Simulation summary

Crystal	Space group	System	Method	Result
Mn2Au3Sb3	R3m	-	r2SCAN+rVV10	density 9.58 g/cm³; energy above competing phases 98 meV/atom; cohesive energy 3.45 eV/atom; states at Fermi level 0.27 per eV per atom
Fe₄Ga₂O₉	P-3c1, #165	-	r²SCAN	density 5.66 g/cm³; energy above competing phases 31 meV/atom; cohesive energy 5.12 eV/atom
Ti₂Mn₃Sb	P-3m1, #164	-	r²SCAN	shear modulus 53 GPa; Young's modulus 134 GPa
Ca₂RhSi	Cmcm, #63	-	r²SCAN	density 3.99 g/cm³; energy above competing phases 116 meV/atom; cohesive energy 4.16 eV/atom; states at Fermi level 0.45 per eV per atom
HfAl4GeSb	P21/c	-	r²SCAN	volume 20.7 Å³/atom
BiCuO₂F	Cc, #9	-	r2SCAN+rVV10	theoretical least direct gap 1.12 eV
Bi2Po2Te	R-3m	temperature: 300, doping: 20	r²SCAN	complexity factor with 10²⁰ electrons per cm³ at 300 K 7.7; ratio of the best axis's peak power factor with electrons at 300 K to the worst axis's at that doping 3.6; complexity factor with 10²⁰ holes per cm³ at 300 K 21.5; ratio of the best axis's peak power factor with holes at 300 K to the worst axis's at that doping 1.6; two-signed Seebeck coefficient at 300 K -10 μV/K
Cu₅GaO₄	P2₁/c, #14	-	r²SCAN	theoretical band gap 0.27 eV
La₂CuTiO₆	C2/c, #15	-	HSE06	volume 12.7 Å³/atom
Gd₂Zn₂O₅	Pca2₁, #29	-	r²SCAN	formation energy -2.71 eV/atom
orthorhombic CaCl2	Pnnm	(110) surface	r²SCAN	surface energy 0.27 J/m2
Sr₂TeO₅	Pna2₁, #33	-	r²SCAN	volume 14.0 Å³/atom
Y4Ge	I41/amd	-	r²SCAN	formation energy -0.32 eV/atom
In3WO6	Ia-3d	-	r²SCAN	formation energy -1.64 eV/atom
Fe₇Al	R-3m, #166	(01-12) slab	r²SCAN	surface energy 2.36 J/m2
CuIrO₃	P2/m, #10	-	r²SCAN	magnetic moment 0.00 μB/atom